[transition-state theory on optB88-vdW//r²SCAN+rVV10 (no better than guessing on published processes)] bare Cu(111) versus 4H-SiC(0001), with one H on each top Si atom, initial uptake of tetrakis(ethylmethylamido)hafnium with no inhibitor, precursor partial pressure 10 Pa (remark: r2SCAN+rVV10 missed its lab check on sticking probabilities; first steps on ideal surfaces, not a film's selectivity; this approach missed its lab check on selectivity; uptake on Cu(111) may be too high; uptake on H-terminated SiC may be too low): log10 relative uptake rate of Cu(111) with respect to the H-terminated surface of SiC at 150 °C = 21.0, log10 relative uptake rate of Cu(111) with respect to the H-terminated surface of SiC at 250 °C = 18.6, log10 relative uptake rate of Cu(111) with respect to the H-terminated surface of SiC at 350 °C = 16.7